- orthorhombic La3Sn2Ge2 in Immm, #71: DFT-r2SCAN n(La 5d) per atom summed over filled states 2.2, occupied La 5d band center relative to the Fermi level -1.80 eV, n(La 4f) per atom summed over filled states 0.1, occupied La 4f band center relative to the Fermi level -1.43 eV, n(Sn 5s) per atom summed over filled states 1.3, occupied Sn 5s band center relative to the Fermi level -7.33 eV
- monoclinic LiCa2PuTe4 in P2/m, #10: r²SCAN+rVV10 shifted to the HSE06 gap theoretical offset of the absorption onset above the band gap 0.22 eV, direct-transition absorption onset at α = 10 × 10⁴ cm⁻¹ 2.87 eV, direct absorption coefficient at 589 nm 2.8 per μm, photovoltaic efficiency limit of a 0.5 μm film from direct optical transitions 26.7 %
- tetragonal ScHf2ZnN in P4/mmm, #123: DFT-r2SCAN average volume per atom 17 A^3/atom
- trigonal RbPbP in P3m1, #156: DFT-HSE06 theoretical electronic band gap 0.9 eV
- orthorhombic ordered Ba0.5Ca0.5Cu in Amm2, #38: DFT-r2SCAN bulk resistivity times mean free path along the axis where the product is largest 29.0 ×10⁻¹⁶ Ω m²
- tetragonal ordered Zr0.2Ti0.8Fe in P4/mmm, #123: DFT-r2SCAN zirconium electric field gradient (Vzz) -5.36 ×10²¹ V/m², EFG asymmetry (Zr) 0.00, absolute value of eQV_zz/h at the zirconium nucleus 22.8 MHz, position of the highest-frequency peak in the zirconium NQR spectrum 6.84 MHz
- orthorhombic ScCu2Au in Pmmn, #59: DFT-r2SCAN L* 74, redness (a*) 1, CIE b* 0.00, chroma (C*ab) 1
- orthorhombic LaPtCuIn5 in Imm2, #44: DFT-r2SCAN lanthanum electric field gradient (Vzz) 11.6 ×10²¹ V/m², EFG asymmetry (La) 0.03, absolute value of eQV_zz/h at the lanthanum nucleus 57.6 MHz, position of the highest-frequency peak in the lanthanum NQR spectrum 12.3 MHz, copper electric field gradient (Vzz) 1.63 ×10²¹ V/m², EFG asymmetry (Cu) 0.60
- triclinic K4CoMo4O15 in P-1, #2: r²SCAN+U n(O 2p) per atom summed over filled states 4.8, centroid of the occupied O 2p PDOS (E_VBM = 0) -2.52 eV
- tetragonal Nb3Pd2 in I4/mmm, #139: DFT-r2SCAN R(450 nm) 56 %, R(550 nm) 61 %, R(633 nm) 65 %, R(650 nm) 67 %
- CoPdPt4 in P4/mmm: DFT-r2SCAN logarithmic volume derivative of the magnetic moment 0.53, modulus of hydrostatic compression 241 GPa
- Sc2Au6Zn in P42/mnm: DFT-r2SCAN total DOS at the Fermi energy calculated with SOC 0.36 per eV per atom